mBEEF predicts that TiZr₄S₅ (space group #12) has a DOS within ~0.2 eV of E_F of 0.526 states/eV per atom.
revTPSS gives Hf4MnFe3 (space group P4/mmm) (at 2 GPa) a DOS within ~0.2 eV of E_F of 0.469 states/eV per atom, a spin polarization near E_F of -36.49 % and a max. atomic spin moment m_s of 0.419 μB.
mTASK predicts that Ni₂PtCoSi₄ (space group #107) (ε_biax = +1.2% in the (001) plane) has a DOS within ~0.2 eV of E_F of 0.250 states/eV per atom.
WC predicts that Zr2CoNiBi2 (space group P-4m2) has a DOS within ~0.2 eV of E_F of 0.486 states/eV per atom.